Computed values

Compound	System	Functional	Remark	ΔEB(Ga 1s, initial state) with respect to the pristine-film Ga average [eV]	Initial-state Ga 1s core-level binding energy shift relative to the same atom in the defect-free structure [eV]
amorphous In-Ga-Zn oxide (In:Ga:Zn = 3:1:1)	Ga atom (bonded to 4 O; to 5 O without the defect; 3.85 Å from the defect) at an O vacancy (charge +2; the missing O was bonded to 2 In and 2 Zn; nearest metals In at 2.0 Å, In at 2.2 Å, Zn at 2.6 Å, Zn at 2.9 Å and Zn at 3.1 Å)	r2SCAN	not checked against measurements; a learned potential made the glass; includes a lasting rearrangement of the glass; without the cell's charged background, about 0.2 eV higher per unit of positive charge; with the core hole its sign may differ	0.18	0.15